Within DFT-r2SCAN, monoclinic Cu2Au6Al (space group C2/m, monoclinic) is found to have a mean Bader basin volume (Cu) of 11.4 Å³, a mean Bader basin volume (Au) of 19.0 Å³ and a mean Bader basin volume (Al) of 6.5 Å³.
TiTaSnC (space group P-6m2) was studied in DFT-r2SCAN, where its states at the Fermi level equals 0.55 per eV per atom.
tetragonal LaFe9Ge4 (space group I4/mcm, tetragonal) was studied in DFT-r2SCAN, where its volume equals 15 Å³ per atom.
orthorhombic SrMg14FeO16 (space group Pmmm, orthorhombic) was studied in r²SCAN+U, where its volume equals 10 Å³ per atom.
monoclinic Cu2NiGeS4 (space group C2, monoclinic) was studied in DFT-r2SCAN, where its largest spin moment within a sphere equals 1.22 μB.
monoclinic CaMg9Al3 (space group C2/m, monoclinic) was studied in DFT-r2SCAN, where its reflectance (450 nm) equals 82 %, its reflectance (550 nm) equals 81 %, its reflectance (633 nm) equals 81 % and its reflectance (650 nm) equals 81 %.
Y11Ta5O28 (space group C2/m) was studied in DFT-r2SCAN, where its mean Bader charge (Y) equals 2.26 e, its mean Bader charge (Ta) equals 2.86 e and its mean Bader charge (O) equals -1.40 e.
monoclinic Sr6AsP2N (space group P2_1/c, monoclinic) was studied in DFT-HSE06, where its calculated band gap equals 1.4 eV.
Within DFT-r2SCAN, monoclinic Fe2CoNi8 (space group C2/m, monoclinic) is found to have a resistivity times mean free path along worst axis of 11.0 ×10⁻¹⁶ Ω m² and a spin polarisation of current of 79 %.
Within r²SCAN shifted to the HSE06 gap, monoclinic Y3IrO7 (space group P2_1/m, monoclinic) is found to have a refractive index at long wavelengths of 2.35, an electronic permittivity of 5.52, a refractive index at 589 nm of 2.33, a birefringence at long wavelengths of 0.203, a birefringence at 589 nm of 0.901 and an onset of direct absorption at 1 per μm of 1.77 eV.
rhombohedral EuMn(CO3)2 (space group R-3, rhombohedral) was studied in DFT-HSE06, where its calculated band gap equals 3.1 eV.
Within DFT-r2SCAN, monoclinic VNi2Rh6 (space group C2/m, monoclinic) is found to have an energy of formation of -0.1 eV per atom.
monoclinic Li2InGaO4 (space group P2/m, monoclinic) was studied in r²SCAN with spin–orbit coupling, where its valence spin splitting equals 0.00 meV, its valence spin splitting coefficient α equals 0.00 eV Å, its conduction spin splitting equals 0.00 meV and its conduction spin splitting coefficient α equals 0.00 eV Å.
PbInPuBr6 (space group P-31c) was studied in r²SCAN+U, where its calculated least direct gap equals 1.69 eV and its calculated band gap with spin-orbit coupling equals 1.71 eV.
orthorhombic Ba2Mg2B2TeO10 (space group Cmce, orthorhombic) was studied in DFT-r2SCAN, where its electron density of states mass equals 0.66 m_e, its effective density of conduction states at 300 K equals 1.4e+19 per cm³, its distance to the next conduction band equals 0.32 eV, its hole mass equals 6.3 m_e, its hole density of states mass equals 7.0 m_e and its effective density of valence states at 300 K equals 4.6e+20 per cm³.
Within DFT-r2SCAN, tetragonal Sr2CaSn9 (space group P4/mmm, tetragonal) (remark: metallic, and in good metals electrons carry most of the heat) is found to have a bulk over shear modulus of 1.76, a longitudinal sound speed of 3.58 km/s, a transverse sound speed of 2.04 km/s, a mean sound speed of 2.27 km/s, a Debye temperature of 222 K and a minimum lattice thermal conductivity of 0.46 W/(m K).